r2SCAN gives Co$_3$PtSi$_4$ (R3) a D(E) averaged from about 0.2 eV below to about 0.2 eV above E$_F$ of 0.427 states/eV per atom.
PBEsol predicts that Fe7Mn (P-6m2) has a D(E) averaged from about 0.2 eV below to about 0.2 eV above E$_F$ of 1.197 states/eV per atom.
LDA predicts that MnVC$_2$ (P$\bar{6}$m2) (under uniaxial strain of -2% in the [0001] direction) has a D(E) averaged from about 0.2 eV below to about 0.2 eV above E$_F$ of 0.406 states/eV per atom, an average v$_F$ of 2.395 10⁵ m/s, an E(ε) − E(0) of 7.934 meV per atom and a uniaxial stress σ (positive in tension) of -14.73 GPa.
WC predicts that Ni2AsBr (P-6m2) (pressurized to 10 GPa) has a D(E) averaged from about 0.2 eV below to about 0.2 eV above E$_F$ of 0.520 states/eV per atom and an average v$_F$ of 4.116 10⁵ m/s.
revPBE gives Ru2Co2Zn2SiGe (P-4m2) (+4.5% shear strain between [100] and [001]) (remark: doubtful) a D(E) averaged from about 0.2 eV below to about 0.2 eV above E$_F$ of 0.383 states/eV per atom.
rev-vdW-DF2 gives ordered Zr$_{0.5}$Ti$_{0.5}$Ge (R$\bar{3}$m) a D(E) averaged from about 0.2 eV below to about 0.2 eV above E$_F$ of 0.271 states/eV per atom.
LDA gives SnMoS$_4$ (P2/m) a D(E) averaged from about 0.2 eV below to about 0.2 eV above E$_F$ of 0.401 states/eV per atom.
PBE predicts that TiTaCAl (R3m) (under uniaxial strain of +1.5% in the [11$\bar{2}$0] direction) has a D(E) averaged from about 0.2 eV below to about 0.2 eV above E$_F$ of 0.345 states/eV per atom, an average v$_F$ of 3.541 10⁵ m/s, an E(ε) − E(0) of 2.796 meV per atom and a uniaxial stress σ (positive in tension) of 3.937 GPa.